{"formula": "heavily hafnium-doped ZnO (P63mc, 2.78% of the zinc replaced, 1.2×10²¹ dopant atoms/cm³)", "case": "periodic array of neutral dopants, at the undoped r2SCAN lattice, no spin-orbit coupling", "xc": "HSE06 on r2SCAN geometries", "remark": "not checked against measurements", "band velocity at the Fermi surface normalized to the undoped band's (corrected for the dopant array's band folding)": 1.03, "spectral weight of the unfolded band at the Fermi surface [%]": 98, "Hf contribution to the band at the Fermi level [%]": 1.3, "projected weight of the undoped band on the atom to be replaced, at the Fermi surface [%]": 1.2}
{"formula": "bare TiN(100)", "case": "dicarbonyl(methylcyclopentadienyl)(nitrosyl)molybdenum adsorbed on a full inhibitor layer of bis(dimethylamino)dimethylsilane (bound by SiMe2(NMe2)2 → SiC4H12N* + C2H6N*; 1.1 per nm²), less one molecule per cell,, 1.78 nm² cell", "xc": "transition-state theory on rev-vdW-DF2//r2SCAN+rVV10", "remark": "not checked against measurements; its electronic state is in doubt; with estimated vibrations", "Arrhenius parameter Ea of molecular desorption at 250 °C [eV]": 2.43, "base-10 logarithm of the rate constant for desorption of the intact molecule in s⁻¹ at 150 °C": -8.5, "base-10 logarithm of the rate constant for desorption of the intact molecule in s⁻¹ at 250 °C": -2.9, "base-10 logarithm of the rate constant for desorption of the intact molecule in s⁻¹ at 350 °C": 0.8}
{"formula": "the aqueous half-reaction [MoOF4(HF)] + e⁻ ⇌ [MoF5(OH)]⁻", "xc": "ωB97M-V/SMD//B3LYP-D4 with no outer waters and a literature proton hydration energy", "remark": "this method missed its lab check; the method's mean absolute error on like measurements is 0.49 V", "E° vs SHE [V]": 1.05}
{"formula": "dissociation of adsorbed CH3C(O)2CHC(CH2)O into adsorbed CH3C(O)2CHC(CH)O and H on Ru(10-15)", "xc": "optB88-vdW//rev-vdW-DF2", "remark": "not checked against measurements", "reaction energy with each species adsorbed separately [eV]": 0.48}
{"formula": "baddeleyite-type HfO2", "case": "H at an interstitial site neighboring the O self-interstitial, charge -1, C1 symmetry, local vibrational mode: the highest of 3, mainly a stretch of O-H", "xc": "DFT-r2SCAN", "remark": "the neighbours' giving way would lower it by roughly 2%", "single-mode anharmonic fundamental ν01 [1/cm]": 3447, "ν_anh(0→2) [1/cm]": 6678, "anharmonic v = 0 → 1 transition wavenumber on deuteration (H → D) [1/cm]": 2549, "anharmonic isotopic frequency ratio ν_H/νD": 1.352, "(ν_anh − ν_harm)/ν_harm [%]": -5.6}
{"formula": "lone platinum adatom on Pt(111)", "xc": "transition-state theory on r2SCAN+rVV10", "remark": "this method missed its lab check on barriers; the program warned about an electronic state", "jump rate per path along the easiest diffusion direction at 25 °C [s⁻¹]": 1e+06, "jump rate per path along the easiest diffusion direction at 100 °C [s⁻¹]": 1.9e+07, "jump rate per path along the easiest diffusion direction at 250 °C [s⁻¹]": 5.4e+08, "jump rate per path along the easiest diffusion direction at 400 °C [s⁻¹]": 3.5e+09}
{"formula": "gas-phase ion-pair formation e⁻ + MoCl2(PMe3)2 → MoCl2(PMe3)⁻ + PMe3⁺ + e⁻", "xc": "r2SCAN-D4//ωB97X-D3(BJ)", "remark": "not checked against measurements; a ground state's spin is unsure", "thermochemical threshold at 0 K [eV]": 8.07}
{"formula": "oxygen vacancy (V_O) in amorphous gallium zinc oxide with Ga:Zn = 1:1", "xc": "r2SCAN + transition-state theory", "remark": "a learned potential made the glass; not checked against measurements", "standard deviation among samples of the activation energy of the defect diffusivity D, charge +2, 100 to 400 °C [eV]": 0.24}
{"formula": "single-silanol-terminated (101) surface of α-cristobalite SiO2 with a hydroxyl density of 4.9 nm⁻²", "case": "etch step (*O)2SiF2 + PF5(g) → (*O)SiF3 + *OPF4 (PF5 breaking the Si-O back bond; once the site has reacted with 1 HF), 1.63 nm² cell", "xc": "r2SCAN+rVV10", "Si-F distance at the transition state (a bond that the reaction forms) [Å]": 1.76, "O-P distance at the transition state (a bond that the reaction forms) [Å]": 1.78, "scissile F–P bond length in the transition structure [Å]": 1.90, "scissile Si–O bond length in the transition structure [Å]": 2.07}
{"formula": "vacancy-compensated 12.5 cation% La-doped ZrO2 in the polar Pca21 structure (3.12% of O sites vacant, layer-by-layer dopant filling of adjoining cation planes stacked along a)", "case": "stress-free, Zr28La4O62 cell", "xc": "r2SCAN+rVV10", "remark": "a more distorted form of the stress-free polar phase is lower", "CN_eff(La)": 7.3, "mean bond length of lanthanum atoms [Å]": 2.446, "CN_eff(Zr)": 6.4, "mean bond length of zirconium atoms [Å]": 2.140, "CN_eff(O)": 3.2, "mean bond length of oxygen atoms [Å]": 2.153}
{"formula": "the gas-phase reaction Sn(NEtMe)4 + H2O → Sn(NEtMe)3(OH) + HNEtMe", "xc": "PBE0-D3(BJ)", "remark": "not checked against measurements; the reactants first form a complex; the barrier from the reactants' complex may be much higher", "enthalpy of activation at 298 K (one step, relative to separated reactants) [kJ/mol]": -8.1, "entropy of the transition state relative to the separated reactants at 298 K and 1 bar, single step [J/(mol K)]": -177}
{"formula": "balanced reaction Mo(CH2CHCH2)4(g) + 6 HCHO(g) ⟶ Mo(s) + 10 H2(g) + 6 CO(g) + 6 C2H2(g)", "xc": "RPBE//rev-vdW-DF2", "remark": "this method missed its lab check, putting depositions too far uphill", "ΔE_rxn (electronic) [eV]": 13.80, "free energy of reaction, ΔGr, at 200 °C and a partial pressure of 1 bar for each gas [eV]": 1.20, "free energy of reaction, ΔGr, at 300 °C and a partial pressure of 1 bar for each gas [eV]": -0.93, "free energy of reaction, ΔGr, at 400 °C and a partial pressure of 1 bar for each gas [eV]": -3.09}
{"formula": "acid dissociation [PbF2(H2O)] ⇌ [PbF2(OH)]⁻ + H⁺ in water", "xc": "ωB97M-V/C-PCM//B3LYP-D4 with no outer waters and a literature proton hydration energy", "remark": "the same calculation in ωB97M-V/SMD missed its lab check", "acidity constant pK_a at 25 °C": 7.6}
{"formula": "bare anatase TiO2(101)", "case": "etch step HBr(g) → Br (on 1 Ti) + H (on 1 O) (HBr splitting its H-Br bond, starting over Ti and O), 1.16 nm² cell", "xc": "RPBE//r2SCAN+rVV10", "remark": "not checked against measurements", "E_ads of the reactant prior to reaction (more negative = stronger binding) [eV]": 0.05, "energy change from the separated reactants to the product [eV]": -0.44}
{"formula": "Al2O3 (amorphous, 7.2 surface F per nm²)", "case": "reaction HfCl4 → HfCl3* + Cl*, 1.11 nm² cell", "xc": "rev-vdW-DF2//r2SCAN+rVV10", "remark": "not checked against measurements; one patch of a glass that a learned potential made; the slab has a lower form", "reaction energy with the products still adsorbed, referenced to the separated reactants [eV]": -1.45}
{"formula": "low-density amorphous InGaZnO4 (4.75 g/cm³)", "case": "O atom (bonded to 1 In and 2 Ga at 1.82 to 2.27 Å), defect-free, quenched sample 5", "xc": "DFT-r2SCAN", "remark": "such values missed their lab check; a learned potential made the glass", "¹⁷O quadrupole coupling C_Q (eQV_zz/h) [MHz]": 4.61, "EFG tensor asymmetry": 0.71}
{"formula": "gas-phase dissociative electron attachment e⁻ + TiCp(NH2)3 → Ti(NH2)3⁻ + Cp", "xc": "PBE0-D3(BJ)//ωB97X-D3(BJ)", "remark": "not checked against measurements; a ground state's spin is unsure", "thermochemical threshold at 0 K [eV]": 3.42}
{"formula": "one Mn atom on free-standing monolayer 1H-TaS2 with O in place of one S of the upper face", "case": "at the transition state for passing through", "xc": "rev-vdW-DF2", "out-of-plane position relative to the sheet centre plane [Å]": -0.69, "QB(Mn) [e]": 0.72, "Hirshfeld atomic spin moment, Mn [Bohr magnetons]": 1.89, "total spin magnetic moment [Bohr magnetons]": 2.06, "shortest Mn–O distance d_min [Å]": 1.98, "shortest Mn–S distance d_min [Å]": 2.19}
{"formula": "zirconium–ruthenium neutral-atom pair in isolation", "case": "lowest electronic state found, head-on collision, by centre-of-mass energy", "xc": "scalar-relativistic Hartree-Fock", "remark": "not checked against measurements", "minimum interatomic separation R_min in a collision at 1000 eV [Å]": 0.671, "minimum interatomic separation R_min in a collision at 3000 eV [Å]": 0.4756}
{"formula": "Si(100)-(2×1), with one Cl on each dimer atom", "case": "one impact of a neutral 50 eV Ar atom, incident at 75° from the normal, on a line that passes 0.97 Å from Cl 1.9 Å above the top and 0.70 Å from Cl 1.9 Å above the top, slab at 0 K", "xc": "r2SCAN molecular dynamics", "remark": "not checked against measurements; a longer run might end differently; one trajectory, not a mean", "number of substrate bonds left broken": 0.00}
{"formula": "amorphous oxide with a metal composition of In:Ga:Zn = 4:2:3", "case": "O atom (bonded to 3 In and 1 Ga; 2.94 Å from the defect) at an O vacancy holding two H (charge +2; as one H on metal and a hydroxyl; the missing O was bonded to 3 In; nearest metals In at 2.0 Å, In at 2.2 Å, In at 2.2 Å, Ga at 3.0 Å and Zn at 3.1 Å)", "xc": "HSE06 on r2SCAN geometries", "remark": "such values missed their lab check; a learned potential made the glass", "¹⁷O quadrupole coupling C_Q (eQV_zz/h) [MHz]": 2.55}
{"formula": "RhSi (110)", "sg": "Pnma", "case": "outer planes as cut: Si/Si/Rh/Rh at depths of 0.0/0.4/0.8/0.9 Å, axes: 5.6 × 3.1 × 6.4 Å", "xc": "RPBE//rev-vdW-DF2", "remark": "not checked against measurements", "surface formation energy (at mid-range chemical potentials) [J/m^2]": 1.62}
{"formula": "amorphous oxide with a metal composition of In:Ga:Zn = 1:2:1", "case": "Zn atom (bonded to 4 O; 2.58 Å from the defect) at interstitial H (charge -1; as a hydroxyl; nearest metals Zn at 2.4 Å, Ga at 2.5 Å, Zn at 2.6 Å, Ga at 2.7 Å and Zn at 2.7 Å)", "xc": "HSE06 on r2SCAN geometries", "remark": "such values missed their lab check; a learned potential made the glass; it may ionize in a larger cell; metals trap two of the electrons, and in HSE06 such forms are almost never as stable as charge +1; the sign means little, as η is near 1", "C_Q(⁶⁷Zn) [MHz]": -23.1}
{"formula": "clean NiAl(110) surface", "case": "Ge atom (in GeH3; bonded to 3 H, and to 2 Ni of the surface) of reacted GeH4 (split into GeH3 (on Ni) and H (on Ni)), coverage 1.08 per nm²", "xc": "RPBE ΔSCF on r2SCAN+rVV10 geometries", "remark": "not checked against measurements; a 3p hole stands in for the 3d one; other products may be lower", "ΔEB(Ge 3d5/2) relative to Ge bound to 4 H in GeH4(g), with the adsorbate-free work function φ added to the Fermi-referenced EB [eV]": -2.68}
{"formula": "dimerized Ge(100)-(2×1) with one terminal Ge-H bond per dimer atom", "case": "etch step (*Ge)GeF3 + H2O(g) → *GeH + GeF3(OH)(g) (H2O breaking the last Ge-Ge back bond; once the site has reacted with 2 HF), 1.28 nm² cell", "xc": "RPBE//r2SCAN+rVV10", "remark": "r2SCAN+rVV10 missed its lab check on barriers; may include the relief of strain in an etched pit", "energy barrier for the back reaction from the adsorbed product complex [eV]": 2.03}
{"formula": "O vacancy in the vicinity of the a-Al2O3/a-HfO2 interface", "case": "1.7 Å into the amorphous HfO2 from interface 2, at a site bonded to 1 Al + 2 Hf, Fermi level at the VBM of amorphous HfO2, against O2 molecules", "xc": "DFT-HSE06", "remark": "one site in one model; not converged with the cell's size; not checked against measurements", "formation energy (q = -1) [eV]": 11.40}
{"formula": "Σ43 (335)[1-10] symmetric tilt grain boundary in rock-salt MgO", "xc": "DFT-PBEsol", "remark": "from thin grains and few k-points, so it can be tenths of an eV off; the two grains' band edges are offset, which narrows the gap", "highest occupied eigenvalue relative to the bulk VBM [eV]": 0.18, "lowest unoccupied level measured from the bulk CBM [eV]": -0.80}
{"formula": "excess Al atom in non-crystalline Zr61Ni39", "case": "relaxed from the largest voids, mean over sites", "xc": "DFT-r2SCAN", "remark": "a learned potential made the glass", "q_Bader(Al) at the energy minimum [e]": 0.18, "Al Bader volume at the local minimum [Å³]": 15.1, "atomic magnetic moment of Al at a local energy minimum [Bohr magnetons]": 0.0, "d_min(Al–X) at rest, X = any neighbouring atom [Å]": 2.47}
{"formula": "O added to a threefold-coordinated Si atom (bonded to three C) near the interface of SiO2 with the polar surfaces of 4H-SiC", "case": "0.8 Å into the 4H-SiC from interface 1, the Si face, (0001), of 4H-SiC against SiO2", "xc": "DFT-HSE06", "remark": "one site in one model; this method missed its lab check", "Fermi contact coupling of 17O at the atom carrying the most spin, charge state 0 [MHz]": -40.3}
{"formula": "Hf in place of one Mo atom 1.7 Å below the Si-terminated hexagonal MoSi2(10-11) surface", "xc": "r2SCAN+rVV10 on rescaled rev-vdW-DF2 geometries", "remark": "the same calculation in rev-vdW-DF2 missed its lab check on pure metals", "Hf_Mo defect formation energy with chemical potentials from solid Hf and solid Mo [eV]": -0.36, "seg. energy (ref. like site at depth 4.6 Å, negative favors this site) [eV]": -0.64}
{"formula": "surface step Al(Me-amd)(C2H5)2* → Al(C2H5)2* + Me-amd* on the Al/Co-terminated CoAl(110) surface", "case": "Me-amd: N,N'-dimethylacetamidinate", "xc": "r2SCAN+rVV10//rev-vdW-DF2", "remark": "the same calculation in rev-vdW-DF2 missed its lab check; the slab's lower magnetic state isn't used", "Ea from the adsorbed reactant [eV]": 0.14, "apparent activation energy relative to the gas-phase reactant [eV]": -2.06}
{"formula": "splitting of an adsorbed N2 molecule into 2 N adatoms on F-precovered Rh(111), F coverage 11.9 nm⁻²", "case": "1.01 nm² cell", "xc": "RPBE//rev-vdW-DF2", "remark": "the layer rearranges into a higher form than its reference, and a lower one may exist", "reverse barrier referenced to the products adsorbed separately [eV]": 3.62, "apparent activation energy relative to the gas-phase reactant [eV]": 5.39, "transition-state energy relative to that on the clean surface, both referenced to the gas phase [eV]": 3.01}